First-principles data

r²SCAN+rVV10 run on Cu(100)/CdP2(010), coincidence cell 3 (remark: this method failed a lab check: work of separation) finished: work of separation (WoS) = 1.62 J/m²
r²SCAN+rVV10 run on Sb2Te(0001)/SrMg2As2(0001) (remark: this method failed a lab check: work of separation) finished: work of separation (WoS) = 0.575 J/m²
r²SCAN+rVV10 run on Pnma SnS(100) on P63/mmc CaIn2P2(10-10) finished: work of separation (WoS) = 0.411 J/m², shortest interatomic distance across the interface = 2.79 Å, interface dipole = -0.120 eV
r²SCAN+rVV10 run on Bi2Ir2O7(100)/PtS(101) (remark: this method failed a lab check: work of separation) finished: work of separation (WoS) = 1.19 J/m²
r²SCAN+rVV10 run on Cu(111)/WSe2(0001) (remark: this method failed a lab check: work of separation) finished: work of separation (WoS) = 0.801 J/m²
r²SCAN+rVV10 run on Cu2ZnGeSe4(001)/MgSe(100) finished: work of separation (WoS) = 0.768 J/m², shortest interatomic distance across the interface = 2.54 Å, interface dipole = 0.407 eV
r²SCAN+rVV10 run on Ta(100)/WC(10-10) finished: work of separation (WoS) = 5.44 J/m², shortest interatomic distance across the interface = 2.07 Å, contact potential across the interface = -1.28 eV
r²SCAN+rVV10 run on PbBi2S4(001)/CuInSe2(110) finished: work of separation (WoS) = 0.460 J/m², shortest interatomic distance across the interface = 2.30 Å, interface dipole = -0.0627 eV
r²SCAN+rVV10 run on cubic ZnS(110)/BAs(110) finished: work of separation (WoS) = 0.773 J/m², shortest interatomic distance across the interface = 1.94 Å, interface dipole = -0.319 eV
r²SCAN+rVV10 run on Pd13Te3(111)/Mg(0001) finished: work of separation (WoS) = 3.35 J/m², shortest interatomic distance across the interface = 2.52 Å, contact potential across the interface = 0.890 eV
r²SCAN+rVV10 run on Fm-3m Pt(111) on I4/mmm In(101), fit 3 finished: work of separation (WoS) = 3.20 J/m², shortest interatomic distance across the interface = 2.60 Å, contact potential across the interface = 1.77 eV
r²SCAN+rVV10 run on NbSi2(0001)/CoSi2(111) finished: work of separation (WoS) = 3.06 J/m², shortest interatomic distance across the interface = 2.27 Å, contact potential across the interface = -0.991 eV
r²SCAN+rVV10 run on NiB(010)/tetragonal ZrO2(001) (remark: this method failed a lab check: work of separation) finished: work of separation (WoS) = 0.655 J/m²
r²SCAN+rVV10 run on LaPd3(111)/YPd3(111) finished: work of separation (WoS) = 3.24 J/m², shortest interatomic distance across the interface = 2.92 Å, contact potential across the interface = -0.595 eV
r²SCAN+rVV10 run on P-3m1 HfSe2(0001) on P42/mnm SnO2(100) finished: work of separation (WoS) = 0.305 J/m², shortest interatomic distance across the interface = 3.12 Å, interface dipole = -0.550 eV
r²SCAN+rVV10 run on LaPd3(110)/YSe(100), coincidence cell 2 finished: work of separation (WoS) = 2.08 J/m², shortest interatomic distance across the interface = 2.55 Å, contact potential across the interface = 1.41 eV
r²SCAN+rVV10 run on MgPSe3(0001)/Sb2Te3(0001), coincidence cell 2 finished: work of separation (WoS) = 0.216 J/m², shortest interatomic distance across the interface = 3.70 Å, interface dipole = -0.0363 eV
r²SCAN+rVV10 run on P42/nmc HfO2(100) on F-43m BP(110) finished: work of separation (WoS) = 1.42 J/m², shortest interatomic distance across the interface = 1.39 Å, interface dipole = -1.65 eV
r²SCAN+rVV10 run on PdAs2(110)/PdCoO2(01-12) finished: work of separation (WoS) = 1.43 J/m², shortest interatomic distance across the interface = 2.20 Å, contact potential across the interface = -0.274 eV
r²SCAN+rVV10 run on Ru4Si3(001)/Cu(100), coincidence cell 3 finished: work of separation (WoS) = 3.48 J/m², shortest interatomic distance across the interface = 2.39 Å, contact potential across the interface = -0.0414 eV
r²SCAN+rVV10 run on Pb(111)/TaN(10−10) (tungsten carbide type) interface finished: interfacial cleavage energy = 0.910 J/m², adhesion work (no more than twice the surface energy of the metal) = 0.912 J/m², θ_c = 16.4 degrees, interface distance d_int = 2.58 Å
r²SCAN+rVV10 run on Cu3Sn(100)/WSe2(0001) (remark: this method failed a lab check: work of separation) finished: work of separation (WoS) = 0.409 J/m²
r²SCAN+rVV10 run on Ba2NF(10-14)/CuInSe2(110) finished: work of separation (WoS) = 0.799 J/m², shortest interatomic distance across the interface = 2.12 Å, interface dipole = -2.60 eV
r²SCAN+rVV10 run on SrCuAs(0001)/hexagonal BN(0001) finished: work of separation (WoS) = 0.364 J/m², shortest interatomic distance across the interface = 3.05 Å, interface dipole = 0.334 eV